Calculated properties

According to HSE06 ΔSCF on r²SCAN+rVV10 geometries, a surface Al atom (bonded to 3 N and F; 1.8 Å below the adsorbate-free surface's top heavy atom; one of 2 alike) beside intact adsorbed HBr on AlN(0001) with 0.75 F per top-layer Al atom (surface coverage 1.00 nm⁻²) (remark: its lab check passed, but had no case like this; the slab has an unscreened polarization field; the slab's own field lowers the top's lines by roughly 0.55 eV against the substrate's; at best metastable, as a reacted form is lower; a bond of the surface opens) has a core-level Al 2p3/2 binding-energy shift (relative to the substrate's own line) of 0.93 eV.